First-principles data

When the (100) orthorhombic strontium zirconate surface in Pnma, No. 62 (8.7 Å thin film) is calculated with r2SCAN, the electron affinity is 2.02 eV.
We ran BLYP on the (100) surface of HfZrO4 in Pmmn (7.1 Å film) and found that its electron affinity is 1.85 eV.
When a sheet of GeBiSbTe4 in R3m (1 layer) is calculated with r2SCAN+rVV10 (remark: doubtful), the electron affinity is 4.17 eV.
We ran HSE06@PBE on the (010) Li2PdO2 surface in Immm, No. 71 (5.7 Å thin film) and found that its electron affinity is 2.65 eV.
We ran LDA on the (10-10) B4 magnesium sulfide surface (10.5 Å thin film) and found that its electron affinity is 3.42 eV.
We ran LDA on the (11-20) surface plane of lithium borocarbide (LiBC) in P6_3/mmc, No. 194 (6.9 Å thin film) and found that its electron affinity is 3.70 eV.
When the (11-20) surface plane of yttrium orthoaluminate (YAlO3) in R-3c, No. 167 (10.6 Å thin film) is calculated with RPBE, the electron affinity is 2.13 eV.
Measurements on SiO2 (amorphous) find an electron affinity of 0.9 eV (298 K). We ran PBE on the (010) surface of SiO2 in Pna21 (14.1 Å film) and found that its electron affinity is 3.66 eV.
When the (010) surface of CuTe2Br in P21/c (7.2 Å film) is calculated with BLYP+D3(BJ), the electron affinity is 4.95 eV.
We ran PBEsol+D3 on the (11-20) InGaSb2 surface in P3m1, No. 156 (9.1 Å thin film) and found that its electron affinity is 3.90 eV.
We ran PBE0@PBE on the (11-20) NaAlSSe surface in R3m, No. 160 (16.2 Å thin film) and found that its electron affinity is 2.29 eV.
When the (110) zinc blende hafnium carbide surface (3.6 Å thin film) is calculated with PBEsol, the electron affinity is 3.18 eV.